Simulation summary

Crystal & Symmetry & Case & Functional & Remark & Result \\
\hline
Zn$_{2}$Pt$_{16}$Si$_{9}$ & P1, No. 1 & far configuration & HSE06 & - & DOS within ~0.4 eV of E$_{F}$ 0.184 states/eV per atom \\
AuAgIn$_{4}$ & P4/mmm, No. 123 & neutral gold-on-indium antisite defect (AuIn), periodic cell with 24 atoms & r2SCAN+SOC & - & DOS within ~0.4 eV of E$_{F}$ 0.350 states/eV per atom \\
palladium ditelluride & Pnma, No. 62 & - & r2SCAN & - & DOS within ~0.4 eV of E$_{F}$ 0.430 states/eV per atom \\
MgRh$_{6}$SiAs$_{3}$ & P-6m2, No. 187 & neutral magnesium-on-arsenic antisite defect (MgAs), periodic cell with 33 atoms & HSE03 & - & DOS within ~0.4 eV of E$_{F}$ 0.339 states/eV per atom \\
PdPt$_{5}$Cu$_{4}$ & P2/m, No. 10 & - & PBEsol & - & DOS within ~0.4 eV of E$_{F}$ 0.818 states/eV per atom; ΔH$_{mix}$ relative to Pt$_{3}$Cu$_{2}$ (R-3m) and Pd$_{3}$Cu$_{2}$ (R-3m) -17.29 meV per atom \\
Ca6YSe8 & I4/mmm & Ta substituting for Ca, 1 in 12 & PBEsol & - & DOS within ~0.4 eV of E$_{F}$ 0.236 states/eV per atom \\
RuScK$_2$O$_6$ & Fm-3m & substitutional strontium impurity at the potassium site ($\mathrm{Sr_{K}}$), site fraction 1/8 & r2SCAN & - & DOS within ~0.4 eV of E$_{F}$ 0.450 states/eV per atom \\
La$_{2}$Cu$_{3}$MnGe$_{4}$ & P-4m2, No. 115 & neutral lanthanum monovacancy (VLa), periodic cell with 30 atoms & r2SCAN & - & DOS within ~0.4 eV of E$_{F}$ 0.368 states/eV per atom; spin polarisation in the vicinity of the Fermi level 14.42 %; M$_{tot}$ per cell 11.4 μ_B; largest local spin magnetic moment μ$_{spin}$ 3.904 μ_B \\
MnFe$_{3}$Co$_{3}$ & Fmm2, No. 42 & - & r2SCAN & - & DOS within ~0.4 eV of E$_{F}$ 0.568 states/eV per atom; spin polarisation in the vicinity of the Fermi level -43.59 %; largest local spin magnetic moment μ$_{spin}$ 3.319 μ_B \\
ZrPt$_{2}$S$_{2}$Se$_{4}$ & P3m1, No. 156 & arsenic substituting for sulfur (AsS) (next to 3 Pt), 12.5% As doping & r2SCAN+D3(BJ) & - & DOS within ~0.4 eV of E$_{F}$ 0.137 states/eV per atom \\
Sr$_{2}$Pt$_{3}$AuGe$_{4}$ & P-4m2, No. 115 & silver substituting for gold (AgAu), site fraction 1/4 & r2SCAN & - & DOS within ~0.4 eV of E$_{F}$ 0.418 states/eV per atom \\
Hf3Se2Te4 & P3m1 & neutral Te-on-Se antisite (site 2 of 2), 36-atom cell & LDA & doubtful & DOS within ~0.4 eV of E$_{F}$ 0.234 states/eV per atom \\
MgSn4Se5 & C2/m & Ga substituting for Sn (site 2 of 2), 1 in 12 & optB88-vdW & - & DOS within ~0.4 eV of E$_{F}$ 0.224 states/eV per atom \\
YIrBi & P31m, No. 157 & neutral native yttrium interstitial (Y$_{i}$), periodic cell with 27 atoms & HSE06 & - & DOS within ~0.4 eV of E$_{F}$ 0.320 states/eV per atom \\
FeMn$_{2}$S$_{4}$ & Cm, No. 8 & neutral native iron interstitial (Fe$_{i}$), periodic cell with 28 atoms & PBEsol & - & DOS within ~0.4 eV of E$_{F}$ 0.769 states/eV per atom; spin polarisation in the vicinity of the Fermi level 9.48 %; M$_{tot}$ per cell 3.549 μ_B; largest local spin magnetic moment μ$_{spin}$ 3.500 μ_B \\
Ca5Mg & P-62m & neutral Ca vacancy (next to 10 Ca and 2 Mg), 36-atom cell & TPSS & - & DOS within ~0.4 eV of E$_{F}$ 1.133 states/eV per atom \\